amorphous InGaZnO4 with 6.9 OH groups/nm², surface Ga atom (bonded to 4 O; 1.6 Å below the adsorbate-free surface's top heavy atom) beside the adsorbed product of the step O-H* + O-GaMe2* → (O)2GaMe* + CH4 (earlier: GaMe3 binds at O-H and loses Me as CH4), coverage = 0.86/nm2; HSE06 ΔSCF on r²SCAN+rVV10 geometries (remark: its lab check passed, but had no case like this; one small patch, and a learned potential made the glass; the surface is metastable, as it has a lower form; its calibration, in a metal, may not carry over; the product may have lower forms); core-level Ga 2p3/2 binding energy (from the vacuum level of the adsorbate-free surface, calibrated to one measured line): 1122.07 eV